DFT results

crystal  symmetry  case  method  result
InGeS3  P-31m  -  an optimally tuned hybrid (PBE-based, with a spin-orbit correction)  calculated lowest direct band gap minus fundamental band gap from the optimally tuned hybrid 0.71 eV
Zn3Ga4N6  Pnnm  (011) surface  r2SCAN meta-GGA  specific surface energy 1.57 J/m2
Ga1 S3 Sc4  I4/mmm, no. 139  -  r2SCAN meta-GGA  300 K resistivity of 8-nm-wide square nanowires from r2SCAN, corrected for spin-orbit interaction where applicable 50.4 uOhm cm; electron Drude lifetime τ_D at room temperature from r2SCAN, with spin–orbit correction if any 18.1 fs; electrical resistivity due to phonon scattering at 77 K in the Ziman approximation, using r2SCAN with any correction for spin-orbit interaction 2.32 uOhm cm; plasma energy ħω_p (r2SCAN) 3.39 eV; r2SCAN phonon-limited temperature coefficient of resistivity α at room temperature with any correction for spin-orbit coupling 0.391 % per K; resistivity along the most resistive direction divided by that along the least resistive (r²SCAN, any spin-orbit correction included) 1.03
Bi2 Cu1 O12 Sr2 Ti3  C2, no. 5  (101) face  r2SCAN meta-GGA  ionization energy 5.70 eV
YScTe3Se  P-1  -  r2SCAN meta-GGA  volume 29.5 Å³/atom
NaFeO2  R-3m  temperature: 300  Boltzmann equation in PET-OMat, on a structure that the potential relaxed and DFT didn't  average lattice thermal conductivity at room temperature from the Boltzmann transport equation with a machine-learned potential 10.88 W/(m K); κ_L along the highest-κ_L direction (BTE, MLIP, 300 K) 13.21 W/(m K); lowest directional lattice thermal conductivity at room temperature from the Boltzmann transport equation with a machine-learning interatomic potential 6.20 W/(m K); max/min LTC anisotropy at room temperature (MLIP-BTE) 2.13; κ_L,avg (300 K, isotopically pure, BTE, MLIP) 10.90 W/(m K); average phonon linewidth-to-frequency ratio at room temperature from the Boltzmann transport equation with a machine-learned interatomic potential 2.42 %
K2NaSbSeS3  Pnma  -  r2SCAN+rVV10  frequency of the lowest-lying optic mode at the zone centre 13 cm⁻¹; max. Gamma-point phonon frequency (incl. LO/TO splitting) 398 cm⁻¹; mean infrared-active phonon frequency 94 cm⁻¹
B1 Sc3 Sn1  Pm-3m, no. 221  -  DFT (PBEsol)  net magnetic moment μ 0.00 μ_B/atom
Gd1 Lu1 O3  Ibca, no. 73  -  HSE06 hybrid DFT  calculated VBM–CBM gap 5.10 eV
BS  P-3m1  -  optB86b-vdW  crystal density 2.57 g/cc; energy relative to competing phases 6 meV atom⁻¹
H4 Pt1 Sr1  P4/mmm, no. 123  -  r2SCAN+rVV10  crystal density 6.26 g/cc; energy relative to competing phases 171 meV atom⁻¹; atomisation energy per atom 3.36 eV/atom
Be2Al2O5  C2221  -  r2SCAN meta-GGA  calculated VBM–CBM gap 6.96 eV